Computed values

An O atom (neighbours Zn at 1.94 Å (which has 5 O), Ga at 1.95 Å (5 O), Ga at 2.02 Å (5 O), Zn at 2.08 Å (5 O)) in non-crystalline InGaZnO₄ (quenched sample no. 6, free of defects, convolved with a 1 eV broadening function, energies calibrated on the observed peak of ZnO) was studied in r2SCAN with half a core hole (remark: not checked against measurements; a learned potential made the glass), where its oxygen K-edge photoabsorption cross section at peak 1 of 2 equals 1.28 Mb and its O K-edge absorption cross section at the 2nd of 2 peaks equals 1.11 Mb.